- TlCrTe2 (space group P-3m1): r²SCAN+rVV10 DOS at the Fermi level 0.15 per eV per atom
- Li4CdGe2S7 (space group Cc): DFT-r2SCAN volume 20.9 A^3/atom
- Fe3NiN (space group Cmcm): DFT-r2SCAN computed electronic band gap 0.00 eV
- Ba3Ga2As4 (space group C2/c): r²SCAN+rVV10 zz component of the Ga electric-field-gradient tensor in its principal axis system -0.42 ×10²¹ V/m², asymmetry parameter η of the Ga EFG tensor 0.76, magnitude of e²qQ/h at the Ga site 1.73 MHz, highest-frequency Ga NQR line 0.942 MHz
- PtAg6Au8 (space group R-3): DFT-r2SCAN average QTAIM charge of Pt -0.31 e, average QTAIM charge of Ag 0.21 e, average QTAIM charge of Au -0.12 e
- Sm2UN4 (space group Pbam): DFT-r2SCAN CBM effective mass 2.70 m_0
- Sc2ZnIn5 (space group Amm2): DFT-r2SCAN imaginary dielectric function ε_2 (interband only) at 0.5 eV 49, imaginary dielectric function ε_2 (interband only) at 0.75 eV 57, imaginary dielectric function ε_2 (interband only) at 1 eV 65, imaginary dielectric function ε_2 (interband only) at 1.25 eV 53, imaginary dielectric function ε_2 (interband only) at 1.5 eV 40, imaginary dielectric function ε_2 (interband only) at 2 eV 28
- Mn2HfWO8 (space group Cmmm): r²SCAN+U a-axis electron effective mass 0.51 m_0, electron m* (∥ c) 3.3 m_0, conduction-band effective mass along b 20 m_0
- Ba4O3 (space group P-43m): DFT-HSE06 computed minimum direct energy gap 0.72 eV, computed fundamental gap including spin–orbit effects 0.45 eV
- TaNbNi (space group Fddd): DFT-r2SCAN total DOS at the Fermi energy calculated with SOC 1.08 per eV per atom, spin-orbit-corrected cohesive energy E_coh 6.34 eV/atom
- K2MnAuBr6 (space group I4/m): r²SCAN+U+rVV10 electron effective mass for density of states calculations 2.0 m_0, conduction band effective density of states N_c at 300 K 7e+19 cm⁻³, energy offset of the next same-spin conduction band 2.68 eV, separation between E_c↑ and E_c↓ 2.01 eV, hole effective mass 0.72 m_0, hole DOS mass m_dh 1.3 m_0
- Sc2RuCu2 (space group I4/mmm): DFT-r2SCAN zz component of the Sc electric-field-gradient tensor in its principal axis system 0.53 ×10²¹ V/m², asymmetry parameter η of the Sc EFG tensor 0.00, magnitude of e²qQ/h at the Sc site 2.80 MHz, highest-frequency Sc NQR line 0.601 MHz, zz component of the Ru electric-field-gradient tensor in its principal axis system 3.58 ×10²¹ V/m², asymmetry parameter η of the Ru EFG tensor 0.00